* CaY3Te4 (space group Pm-3m): DFT-r2SCAN net spin moment 0.00 μB/atom
* CaPd2Zn3 (space group P6/mmm): DFT-PBEsol theoretical density 7.34 g/cm³, electronic DOS g(E_F) 0.41 per eV per atom
* Sr4PbO5 (space group I4/m): DFT-r2SCAN average electron effective mass 0.52 mₑ
* FrLaO2 (space group I-42d): DFT-HSE06 theoretical bandgap 3.35 eV
* CsSnF3 (space group R3m): DFT-HSE06 theoretical bandgap 4.13 eV
* RbZn2Sb2 (space group I4/mmm): DFT-r2SCAN formation enthalpy -0.34 eV atom⁻¹
* Sc2RuPt (space group Fm-3m): DFT-r2SCAN r2SCAN electron-phonon resistivity at 300 K in the lowest-resistivity direction 3.76 μΩ-cm, ratio of the largest to the smallest principal resistivity calculated with r2SCAN 1, ρ_ph(77 K) from Ziman's formula with r2SCAN 0.54 μΩ-cm, temperature coefficient of resistivity (TCR) due to electron-phonon scattering at 300 K, calculated with r2SCAN 0.37 % per K, Drude momentum relaxation time at T = 300 K calculated with r²SCAN 81.3 fs, Drude plasma frequency calculated with r2SCAN 4.00 eV
* CuTe (space group F-43m): DFT-PBE formation enthalpy -0.02 eV atom⁻¹; vs observed: CuTe (Pmmn): formation enthalpy = -6 kcal/mol (298 K)